formula & system & functional & remark & result \\
\hline
single Sb adatom on hydroxylated monoclinic HfO2(-111), with 2.3 terminal OH and 2.3 bridging OH per nm² & before reaction with the surface & rev-vdW-DF2 & the same calculation in r2SCAN+rVV10 missed its lab check & energy released on adsorbing a free atom from vacuum (positive if exothermic) 0.94 eV \\
the reaction Al(CH3)2Cl* → Al(CH3)Cl* + CH3* on Al-terminated θ-CuAl2(001) precovered with 2.2 hfac per nm² & 1.83 nm² cell, hfac: hexafluoroacetylacetonate & r2SCAN+rVV10//rev-vdW-DF2 & the same calculation in rev-vdW-DF2 missed its lab check on clean surfaces' barriers; the layer rearranges into a lower form than its reference; the layer has a lower arrangement that the search missed; counts from the reactant's rearranged layer; the top may be too high, as its layer is in a higher form than the reactant's; the search may have missed a lower arrangement of the layer & reaction barrier measured from the adsorbed reactant 0.68 eV \\
gas-phase conversion of IrCl3 to Ir(HCOO)Cl2 via protonolysis by HCOOH with release of HCl & - & ωB97X-D3(BJ) & - & d(Ir-Cl) for the reacting bond of reactant 1 2.18 Å; BO_Mayer(Ir–Cl) of the reacting bond in reactant 1 1.14; atomic charge of Ir in the first reactant from Hirshfeld population analysis 0.28 e; length of the reacting H–O bond in the second reactant 0.97 Å; MBO of the reacting H–O bond in reactant 2 0.95 \\
Co substituting for Mo at the tetragonal MoSi$_2$(110)/Ti-terminated TiN(111) coincidence interface & Mo-site substitutional solute 3.5 Å off the interface plane, 1 solute per 0.71 nm², 4:9 surface-cell ratio, 0.1° in-plane rotation, TiN under 0.9% and 0.6% strain & r2SCAN & not checked against measurements; an idealized interface, with no sites tried inside the TiN & impurity segregation energy with respect to a substitutional lattice site in bulk MoSi$_2$ (negative if bound) -0.11 eV \\